Simulation summary

monoclinic InGaZnO4 (IGZO) [P2/m, no. 10], complex of N at the O position and a Ga-on-Zn antisite defect, Ga and Zn ordered in rows, charge +1, spin 1/2, on the O site with 2 Ga and 2 Zn at a mean 2.03 Å, about Cs symmetry, nucleus: Ga with 3 O at 1.86 to 1.91 Å and 1 N at 1.93 Å, part of the defect, 1.93 Å from the atom with the most spin | HSE06 | quadrupole coupling eQVzz/h of ⁶⁹Ga: 18.1 MHz | field-gradient asymmetry η: 0.83 | net spin on the atom (in its Voronoi cell): -0.006 electrons | net s spin on the atom (in its PAW sphere): -0.007 electrons | net p spin on the atom (in its PAW sphere): -0.009 electrons | net d spin on the atom (in its PAW sphere): 0.005 electrons
exchange reaction RhH(CO)4(g) + SiH2Cl2(g) → RhCl(CO)4(g) + SiH3Cl(g) | ωB97X-D3(BJ) | activation entropy at 298 K and 1 bar (from separated reactants, singlet path): -158.3 J/(mol K) | zero-point contribution to the activation enthalpy (from separated reactants, singlet path): 2.9 kJ/mol
a-HfO2 functionalized with OH at 6.7 groups/nm², surface O atom (bonded to 2 H and Hf; donating an H bond to Cl, donating an H bond to O; 0.1 Å below the adsorbate-free surface's top heavy atom) beside intact adsorbed ZrCl4, at a coverage of 0.84/nm² | r2SCAN+rVV10 (remark: one small patch, and a learned potential made the glass; a bond of the surface opens) | shortest bond length O-H: 0.97 Å | longest bond length O-H: 0.99 Å | bond length O-Hf: 2.28 Å | hydrogen-bond length from H to its acceptor (donated to O): 1.80 Å | hydrogen-bond length from H to its acceptor (donated to Cl): 2.29 Å
AlH3(N(CH3)3) adsorbate on Cu(111) | optB88-vdW//rev-vdW-DF2 (remark: the same calculation in rev-vdW-DF2 missed its lab check on binding energies) | harmonic free energy of adsorption at 10 Pa (200 °C): -0.24 eV | harmonic free energy of adsorption at 10 Pa (300 °C): 0.02 eV | harmonic free energy of adsorption at 10 Pa (400 °C): 0.27 eV
BCl* → B* + Cl* on Rh(211) | optB88-vdW//rev-vdW-DF2 (remark: not checked against measurements) | reaction energy (each species adsorbed separately): -0.54 eV
MeOH adsorbed on chlorinated rutile TiO2(110), with 2.6 terminal Cl and 2.6 bridging Cl per nm², associative (non-dissociative) adsorption at 0.87 nm⁻² | HSE06-D3//r2SCAN+rVV10 (remark: not checked against measurements; depends on the slab's thickness) | adsorption energy (negative if bound): -1.48 eV
cubic Ir (iridium) [Fm-3m, no. 225], lanthanum on an iridium site at a coherent twin boundary (CTB) on (111) | r²SCAN (remark: not checked against measurements; the reference site may not be converged) | segregation energy (on the site nearest the fault plane, negative if bound): -0.089 eV | segregation energy (on the lowest site near the fault, negative if bound): -0.226 eV
one Pt atom adsorbed on 4% biaxially tensile-strained free-standing monolayer h-BN with a single B vacancy | RPBE on r2SCAN+rVV10 geometries (remark: the same calculation in r2SCAN+rVV10 missed its lab check) | binding energy (at its deepest site, against the free atom, positive if bound): 6.36 eV | energy relative to the free atom (at the transition state for passing through): -5.45 eV | energy relative to an adatom on the pristine sheet (at its deepest site): -5.06 eV | energy relative to an adatom on the pristine sheet (at the transition state for passing through): -4.15 eV
α-AlF3(11-20), reaction Al* + 3 F* + Al(CH3)3(g) → Al vacancy + AlF2(CH3)(g) + AlF(CH3)2(g) at a top Al atom (originally bonded to 5 F), 1.39 nm² slab cell | HSE06-D3(BJ)//r2SCAN+rVV10 (remark: r2SCAN+rVV10 missed its lab check on which materials etch) | overall reaction energy per atom removed: 3.50 eV
gaseous NbI2, name: niobium diiodide | B2GP-PLYP-D3(BJ)//ωB97X-D3(BJ) (remark: not checked against measurements) | vertical ionization energy: 7.92 eV | adiabatic ionization energy: 7.50 eV | adiabatic electron affinity: 1.88 eV
superlattice intrinsic stacking fault on (1 1 1) with displacement vector 1/3[-1 -1 2] in L12 Al3Li | r2SCAN + Landauer transport (remark: this method missed its lab check on pure metals' clean boundaries) | specific resistance: 0.349 fΩ m² | mean electron reflection probability: 23.9 % | Landauer conductance per area: 0.6848 ×10¹⁵ S/m²
the gas-phase dissociative electron attachment e⁻ + MoO2Cl2(AsH3) → MoOCl2(AsH3) + O⁻ | r2SCAN-D4//ωB97X-D3(BJ) (remark: not checked against measurements; a ground state's spin is unsure) | thermochemical threshold energy at 0 K: 4.52 eV
In-doped tetragonal (P42/nmc) ZrO2 with In on 12.5% of cation sites and compensating vacancies on 3.12% of O sites, zero stress, one Zr28In4O62 special quasirandom structure (SQS) | LDA (remark: the same calculation in r2SCAN+rVV10 missed its lab check) | energy relative to the polar Pca21 phase: -25.7 meV per formula unit
a free-standing (112) film of 8 cation layers cut from tetragonal (P42/nmc) Hf0.5Zr0.5O2, indexed on a 3.6 × 3.6 × 5.2 Å cell, Hf and Zr in alternate planes, with 3 × (O added as a peroxide) on each face per 37 Å² cell | r2SCAN+rVV10 (remark: not checked against measurements; it may have no barrier to the lower form; only metastable) | mean bond length of peroxide O bound to 3 cations (at the face with the lower vacuum level): 2.16 Å | mean Bader charge of peroxide O bound to 3 cations (at the face with the lower vacuum level): -0.79 e
zincblende aluminum antimonide, B at the Sb position, defects of charge -2 at 1 × 10²⁰ cm⁻³, no scattering by free electrons or holes | r2SCAN + T-matrix and Boltzmann transport (remark: this method missed its lab check on dopants that give free carriers) | mean phonon-defect scattering rate from the mass change alone (0.5 THz): 0.052 ns⁻¹ | mean phonon-defect scattering rate from the mass change alone (1 THz): 0.83 ns⁻¹ | mean phonon-defect scattering rate from the mass change alone (1.5 THz): 4.8 ns⁻¹ | mean phonon-defect scattering rate from the mass change alone (2 THz): 18 ns⁻¹ | mean phonon-defect scattering rate from the mass change alone (3 THz): 78 ns⁻¹
the gas-phase dissociative electron attachment e⁻ + CoBr(CO)3 → CoBr(CO)2⁻ + CO | r2SCAN-D4//ωB97X-D3(BJ) (remark: not checked against measurements; a ground state's spin is unsure) | thermochemical threshold energy at 0 K: -0.99 eV